Simulation summary

Task: estimate the PBEsol result for CaZnGe (calcium zinc germanide) (#194) (remark: doubtful).
Answer: ρ(300 K) 67.0 μΩ cm

Q: What does PBEsol give for ZrNiGe (zirconium nickel germanide) (#129)?
A: The ρ(300 K) is 34.4 μΩ cm.

Q: What does PBEsol give for MoTaNbAl$_9$ intermetallic (#42)?
A: The ρ(300 K) is 79.1 μΩ cm.

Q: What does PBEsol give for CaZrZnGa (F-43m)?
A: The ρ(300 K) is 61.1 μΩ cm.

Q: What does r²SCAN give for Ta$_3$ZrVN$_5$ (tantalum zirconium vanadium nitride) (#156) (in the unit cell of Ta$_3$NbVN$_5$)?
A: The ρ(300 K) is 27.2 μΩ cm.

Task: estimate the r²SCAN result for Ba$_2$SrCaCu intermetallic (#123) (in the unit cell of Ba$_2$SrCaAg).
Answer: ρ(300 K) 40.2 μΩ cm

Task: estimate the PBEsol result for La$_2$AgCu$_3$ intermetallic (#25).
Answer: ρ(300 K) 25.0 μΩ cm

Task: estimate the PBEsol result for BaZnGa intermetallic (#44).
Answer: ρ(300 K) 106.5 μΩ cm

Task: estimate the PBEsol result for ZrVNb$_2$N$_4$ (zirconium vanadium niobium nitride) (#25).
Answer: ρ(300 K) 43.5 μΩ cm

Task: estimate the PBEsol result for ZrMo$_5$ intermetallic (#65).
Answer: ρ(300 K) 6.8 μΩ cm

Task: estimate the r²SCAN result for IrAlO$_4$ (iridium aluminum oxide) (#109) (remark: doubtful).
Answer: ρ(300 K) 32.9 μΩ cm

Task: estimate the PBEsol result for BaNi$_2$Si (barium nickel silicide) (#59).
Answer: ρ(300 K) 20.8 μΩ cm

Q: What does PBEsol give for CaLi$_2$In intermetallic (#225) (in the unit cell of CaAu$_2$In)?
A: The ρ(300 K) is 32.1 μΩ cm.

Task: estimate the PBEsol result for Hf$_4$N (hafnium nitride) (#221).
Answer: ρ(300 K) 25.7 μΩ cm

Task: estimate the r²SCAN result for ordered Zr$_{0.5}$Ti$_{0.5}$AgCuIn (#115).
Answer: ρ(300 K) 25.1 μΩ cm

Q: What does r²SCAN give for Au$_7$Rh intermetallic (#225) (in the unit cell of Ir$_7$Rh)?
A: The ρ(300 K) is 4.0 μΩ cm.